Computed values

A sheet of Hf4S3Te3Se2 (+1% biaxial strain in its plane) was studied in DFT (PBE), where its mean nearest-neighbour (NN) spacing equals 2.658 Å, its out-of-plane distance between the outermost atoms equals 3.890 Å, its min. Te–1NN distance equals 2.890 Å and its distance from Te to its farthest first-shell neighbor equals 2.934 Å. Within r2SCAN meta-GGA, a 2D form of HfSn2S5Se (under an in-plane biaxial strain of -0.75%) is found to have a mean nearest-neighbour (NN) spacing of 2.561 Å, an out-of-plane distance between the outermost atoms of 3.137 Å, a min. Se–1NN distance of 2.652 Å and a distance from Se to its farthest first-shell neighbor of 2.745 Å. Within DFT (PBE), trigonal Nb8CN7 (space group P-3m1) ([1-100], [0001] shear strain component = +1.5%) is found to have a mean nearest-neighbour (NN) spacing of 2.200 Å, a min. Nb–1NN distance of 2.194 Å and a distance from Nb to its farthest first-shell neighbor of 2.238 Å. cubic Co2RuSi (space group Fm-3m) (fixed Co2FeSi cell) was studied in DFT-LDA, where its mean nearest-neighbour (NN) spacing equals 2.377 Å and its mean Ru-site bond distance (CN = 8) equals 2.377 Å.